| Crystal | Symmetry | Method | Result |
|---|---|---|---|
| HfCuLiSeS2 | Cmcm, no. 63 | r2SCAN + SOC | valence-band spin splitting 0.00 meV; linear-in-k valence-band spin-splitting parameter 0.00 eV Å; conduction-band spin splitting Δ_c 0.00 meV; conduction band spin splitting parameter α_c 0.00 eV Å |
| GaZnTiHf | I-4m2, no. 119 | r²SCAN | average Bader volume per Hf atom 16.3 Å³; average Bader volume per Ti atom 12.3 Å³; average Bader volume per Zn atom 17.9 Å³; average Bader volume per Ga atom 20.2 Å³ |
| Cs2Y2PaSe6 | C2/m | r2SCAN+rVV10 | electron effective mass for density of states calculations 1.9 m_e; conduction band effective density of states N_c at 300 K 6.8e+19 per cm³; splitting between the lowest CB and the next like-spin CB 0.00 eV; energy offset to the CBM of the other spin channel 0.10 eV; density of states effective mass of holes 14 m_e; hole effective density of states (Nv) at 300 K 1.3e+21 per cm³ |
| Pa3LiRb4S8 | R-3m, no. 166 | r2SCAN+rVV10 | unscreened plasma frequency 0.60 eV; √⟨v_F²⟩ 1.03 ×10⁵ m/s; electrical resistivity times electron MFP 175 ×10⁻¹⁶ Ω m²; lowest plasma frequency ω_p 0.52 eV; ħω_p (max) 0.63 eV; resistivity–mean free path product along the best axis 154 ×10⁻¹⁶ Ω m² |
| Sc5Mg4Pt4 | I4/m | r²SCAN | density of electronic states at ε_F 0.74 per eV per atom |
| Mg3PN | P4/mbm, no. 127 | r²SCAN | m_h* (ab plane) 0.46 m_e; c-axis hole mass m_h,c 1.1 m_e |
| KHoC2O6 | C2/c, no. 15 | r²SCAN | G-modulus 28.3 GPa; Young's modulus E 74.3 GPa; Poisson coefficient 0.31; calculated density 4.19 g/cc; incompressibility K 60.4 GPa; A_U 4.2 |
| InCd2Pd | P63/mmc, no. 194 | r²SCAN | absorptive part of the interband relative permittivity at 3 eV 9.8; absorptive part of the interband relative permittivity at 5 eV 4.7 |
| C2H9N9O | P-1 | HSE | theoretical band-gap energy 5.5 eV |
| ordered ZrSe0.5S1.5 | Pmn21, no. 31 | r2SCAN+rVV10 | elastic modulus c44 6.6 GPa; elastic modulus c55 6.5 GPa; elastic modulus c66 52.4 GPa |
| Zr3La2Si4 | P21/c, no. 14 | r²SCAN | elastic modulus c46 -0.7 GPa |
| MnPt12In3 | P4/mmm | r²SCAN | Bader partial charge averaged over Mn sites 1.13 e; Bader partial charge averaged over Pt sites -0.38 e; Bader partial charge averaged over In sites 1.15 e |
| Bi5Se5S2 | C2/m, no. 12 | r2SCAN+rVV10 | Bi 6s partial density of states at the Fermi level per eV per Bi atom 0.006; Bi 6p partial density of states at the Fermi level per eV per Bi atom 0.52; Se 4p partial density of states at the Fermi level per eV per Se atom 0.076; S 3p partial density of states at the Fermi level per eV per S atom 0.081 |
| Hg2CsBr5 | P21/m, no. 11 | HSE | theoretical band-gap energy 2.9 eV |
| FeRhPd2 | Pmmn | r²SCAN | ρλ figure of merit along the worst transport axis 13.7 ×10⁻¹⁶ Ω m²; spin polarization P of the electric current 56 % |
| SnAu2Ca2 | C2/c, no. 15 | r²SCAN | Ca 3d partial density of states at the Fermi level per eV per Ca atom 0.27; Au 5d partial density of states at the Fermi level per eV per Au atom 0.046; Sn 5s partial density of states at the Fermi level per eV per Sn atom 0.039; Sn 5p partial density of states at the Fermi level per eV per Sn atom 0.20 |
| WTiZnO6 | P-31c, no. 163 | r²SCAN | bulk modulus B 156 GPa |
| Ca3Sn | P63/m | r²SCAN | average volume per atom 32 Å3/atom |
| EuBiO2(NO3) | Cm | r²SCAN | ρλ figure of merit along the worst transport axis 333 ×10⁻¹⁶ Ω m²; spin polarization P of the electric current 100 % |
| CaPO3 | P21/c, no. 14 | r²SCAN | elastic modulus c44 16.9 GPa; elastic modulus c55 34.7 GPa; elastic modulus c66 19.3 GPa; elastic modulus c15 0.4 GPa; elastic modulus c25 -3.5 GPa; elastic modulus c35 -6.1 GPa |
| CsNiPO4·6H2O | F-43m, no. 216 | r2SCAN+U | μ_0M 0.093 T |
| SnZn3La2 | Fmmm, no. 69 | r²SCAN | Sn 5s PDOS per atom integrated over occupied states 1.4; occupied Sn 5s band center relative to the Fermi level -7.49 eV; Sn 5p PDOS per atom integrated over occupied states 3.4; occupied Sn 5p band center relative to the Fermi level -2.11 eV |
| ScCuBi2 | P4/nmm | r²SCAN | Sc 3d PDOS per atom integrated over occupied states 1.9; occupied Sc 3d band center relative to the Fermi level -2.02 eV; Cu 3d PDOS per atom integrated over occupied states 9.8; occupied Cu 3d band center relative to the Fermi level -3.39 eV; Bi 6s PDOS per atom integrated over occupied states 1.8; occupied Bi 6s band center relative to the Fermi level -11.36 eV |
| Cs2MgNp2Se6 | C2/m | r2SCAN+rVV10 | hole effective mass along the b axis 5.6 m_e; hole effective mass at 4° from the a axis 11 m_e; hole mass 4° off the ab-plane normal 37 m_e |